Simulation summary

r²SCAN predicts that cubic NaRa₄Sb₃O₁₂ (Im3̄m) has an electron density-of-states effective mass of 0.34 m_e, a CB effective density of states at 300 K of 5.1e+18 per cm³, a spacing of the two lowest CBs of 3.62 eV, a hole effective mass of 2.9 m_e, a hole DOS effective mass of 10 m_e and a NV (300 K) of 8.5e+20 per cm³.

r²SCAN gives orthorhombic SrPtAl (Pbcm) a Drude plasma energy ħΩ_p of 3.62 eV, an rms Fermi velocity ⟨v_F²⟩^(1/2) of 5.40 ×10⁵ m/s, a product of electrical resistivity ρ and carrier mean free path λ of 22.6 ×10⁻¹⁶ Ω m², a smallest principal plasma frequency of 1.69 eV, a largest principal value of ωp of 4.92 eV and a ρλ product along the best axis of 13.7 ×10⁻¹⁶ Ω m².

r²SCAN gives VCrB2 (Amm2) a per-atom electron population of the occupied V(3d) states of 3.9, an occupied V 3d band center relative to the Fermi level of -2.95 eV, a per-atom electron population of the occupied Cr(3d) states of 5.2, an occupied Cr 3d band center relative to the Fermi level of -2.84 eV, a per-atom electron population of the occupied B(2p) states of 2.6 and an occupied B 2p band center relative to the Fermi level of -5.13 eV.

r²SCAN predicts that hexagonal YbIn₂ (P6₃/mmc) has an optical dielectric constant (real part, 633 nm) of 21 and an imaginary relative permittivity (2nk) at 633 nm of 47.